monoclinic RaS<sub>2</sub> [C2/c], -1.6% biaxial strain in the (001) plane by HSE06 hybrid DFT → longest distance from S to its first shell of neighbours 2.105 Å, strain normal to the (001) plane 1.500 %
tetragonal Nb<sub>2</sub>Al<sub>3</sub> [P4/m] by r2SCAN-L → density of states within about 0.2 eV of the Fermi level 0.485 states/eV per atom